{"compound": "gold(100) (Fm-3m) on top of lanthanum oxyorthosilicate (010) (P21/c), fit 4", "method": "r2SCAN+rVV10 with HSE06 band edges", "remark": "this method failed a lab check: a barrier's change between two metals on one substrate", "electron barrier [eV]": 3.65, "hole barrier [eV]": 2.59}
{"compound": "potassium bromide (110) (Fm-3m) on a ceria(110) (Fm-3m) substrate, fit 2", "method": "r2SCAN+rVV10", "work of separation [J/m²]": 0.589, "shortest distance across [Å]": 2.60, "interface dipole [eV]": 0.135}
{"compound": "RbTbSe2(10-14) (R-3m) covered by dicalcium silicate (010) (Pnma), fit 2", "method": "r2SCAN+rVV10 with HSE06 band edges", "remark": "4f levels left out", "valence offset (film less substrate) [eV]": -2.25, "conduction offset (film less substrate) [eV]": 1.14}
{"compound": "InGaN (In fraction 0.1875)/gallium nitride heterojunction grown on ZnO(0001)", "method": "HSE06 with spin–orbit coupling", "electron barrier from the first layer into the second [eV]": 0.464, "calculated first layer's gap [eV]": 2.40, "calculated second layer's gap [eV]": 3.04}
{"compound": "Immm Nb3B4(001) on P63/mmc Ti(0001), fit 3", "method": "r2SCAN+rVV10", "work of separation [J/m²]": 4.66, "shortest distance across [Å]": 2.61, "contact potential [eV]": -0.793}
{"compound": "titanium dioxide (112) (I41/amd) covered by lanthanum disilicate (011) (P21/c)", "method": "r2SCAN+rVV10 with HSE06 band edges", "valence offset (film less substrate) [eV]": -0.0802, "conduction offset (film less substrate) [eV]": 3.28}
{"compound": "Pm-3m CsPbBr3(110) on P63/mmc WSe2(0001)", "method": "r2SCAN+rVV10", "work of separation [J/m²]": 0.180, "shortest distance across [Å]": 3.42, "interface dipole [eV]": 0.129}
{"compound": "BaPdS2(010) (Cmcm) covered by BaTiSi3O9(0001) (P-6c2)", "method": "r2SCAN+rVV10 with HSE06 band edges", "valence offset (film less substrate) [eV]": -2.43, "conduction offset (film less substrate) [eV]": 1.44}
{"compound": "InGaP2(001) (P-4m2) [zincblende (100)] on a carbon(100) (Fd-3m) substrate", "method": "r2SCAN+rVV10", "shortest distance across [Å]": 1.90}
{"compound": "GaAs/Si0.03125Ge0.96875 on GaAs(110)", "method": "HSE06 with spin–orbit coupling", "remark": "this method failed a lab check: barrier for electrons", "electron barrier from the first layer into the second [eV]": -0.0166}
{"compound": "Fddd TiSi2(001) on C2/m Ni3Sn4(001)", "method": "r2SCAN+rVV10", "work of separation [J/m²]": 2.57, "shortest distance across [Å]": 2.30, "contact potential [eV]": -0.683}
{"compound": "chromium(110)/tungsten carbide-structured tantalum nitride (10−10) interface", "method": "r2SCAN+rVV10", "work of separation [J/m²]": 3.38, "work of adhesion (at most twice the metal's surface energy) [J/m²]": 3.38, "contact angle [degrees]": 85.5, "spacing [Å]": 1.78}
{"compound": "AlGaN (Al fraction 0.1875)/AlGaN (Al fraction 0.75) heterojunction grown on Al0.1875Ga0.8125N(0001)", "method": "HSE06 with spin–orbit coupling", "remark": "this method failed a lab check: barrier for holes", "hole barrier from the first layer into the second [eV]": 0.339}
{"compound": "PtSi on Si(001), with segregated P", "method": "r2SCAN", "interface energy [J/m²]": 0.615}
{"compound": "ScAl3N4(010) (Cm) [wurtzite (11-20)] on an aluminum phosphide (110) (F-43m) substrate", "method": "r2SCAN+rVV10", "work of separation [J/m²]": 1.36, "shortest distance across [Å]": 1.75, "interface dipole [eV]": -1.88}
{"compound": "2L-NbSe2", "method": "r2SCAN+rVV10", "normal stiffness [GPa/nm]": 72.0, "shear stiffness [GPa/nm]": 22.8, "gap between the layers' outermost nuclei [Å]": 3.03}